TlScO3 (No. 161), carriers: electrons, per-atom: 0.02 by DFT (r2SCAN) -> superconducting critical temperature Tc with 0.02 added electrons per atom in r2SCAN 0.0 K, r2SCAN-based critical temperature for superconductivity in anisotropic theory under n-type doping of 0.02 electrons per atom 0.0 K, r2SCAN electron-phonon coupling constant λ at a doping of 0.02 electrons per atom 0.25, ω_log (r2SCAN, electron doping of 0.02 e/atom) 34.6 meV